We ran r²SCAN on Ag<sub>2</sub>Mg<sub>8</sub>Rh (Immm) and found that its interband ε2 (0.5 eV) is 79, its interband ε2 (0.75 eV) is 61, its interband ε2 (1 eV) is 40, its interband ε2 (1.25 eV) is 26, its interband ε2 (1.5 eV) is 16 and its interband ε2 (2 eV) is 17.
When In<sub>4</sub>Rh<sub>2</sub>Y<sub>3</sub> (P-6) is calculated with r²SCAN, the interband ε2 (3 eV) is 13 and the interband ε2 (5 eV) is 7.2.
We ran r²SCAN on BaNiP (Cmce) and found that its interband ε2 (0.5 eV) is 14, its interband ε2 (0.75 eV) is 18, its interband ε2 (1 eV) is 28, its interband ε2 (1.25 eV) is 28, its interband ε2 (1.5 eV) is 20 and its interband ε2 (2 eV) is 9.4.
When Sn4SeS5 (C2/m) is calculated with r2SCAN+rVV10, the interband ε2 (0.5 eV) is 21, the interband ε2 (0.75 eV) is 18, the interband ε2 (1 eV) is 8.4, the interband ε2 (1.25 eV) is 6.8, the interband ε2 (1.5 eV) is 6.0 and the interband ε2 (2 eV) is 6.7.
We ran r2SCAN+rVV10 on Ge<sub>3</sub>Se<sub>2</sub>TeY<sub>6</sub> (C2/m) and found that its interband ε2 (3 eV) is 8.4 and its interband ε2 (5 eV) is 7.6.
When Ca2YAgAu2In3 (Amm2) is calculated with r²SCAN, the interband ε2 (3 eV) is 13 and the interband ε2 (5 eV) is 4.4.
When CaGeRh<sub>3</sub>Sn (P-6m2) is calculated with r²SCAN, the interband ε2 (0.5 eV) is 36, the interband ε2 (0.75 eV) is 15, the interband ε2 (1 eV) is 18, the interband ε2 (1.25 eV) is 25, the interband ε2 (1.5 eV) is 24 and the interband ε2 (2 eV) is 15.
We ran r²SCAN on Hf<sub>3</sub>Ru<sub>2</sub>Ta (P4/mmm) and found that its interband ε2 (0.5 eV) is 51, its interband ε2 (0.75 eV) is 22, its interband ε2 (1 eV) is 26, its interband ε2 (1.25 eV) is 32, its interband ε2 (1.5 eV) is 29 and its interband ε2 (2 eV) is 23.
We ran r²SCAN on InLa<sub>3</sub>Pt (C2/m) and found that its interband ε2 (0.5 eV) is 64, its interband ε2 (0.75 eV) is 45, its interband ε2 (1 eV) is 35, its interband ε2 (1.25 eV) is 31, its interband ε2 (1.5 eV) is 26 and its interband ε2 (2 eV) is 18.
We ran r2SCAN+rVV10 on Se<sub>5</sub>Sn<sub>6</sub>Te (C2/m) and found that its interband ε2 (3 eV) is 19 and its interband ε2 (5 eV) is 3.8.
When AgBa<sub>2</sub>In<sub>6</sub>Rh (P-3m1) is calculated with r²SCAN, the interband ε2 (3 eV) is 12 and the interband ε2 (5 eV) is 4.4.
When IrPtSn<sub>2</sub> (P-3m1) is calculated with r²SCAN, the interband ε2 (0.5 eV) is 7.5, the interband ε2 (0.75 eV) is 5.6, the interband ε2 (1 eV) is 6.4, the interband ε2 (1.25 eV) is 14, the interband ε2 (1.5 eV) is 24 and the interband ε2 (2 eV) is 13.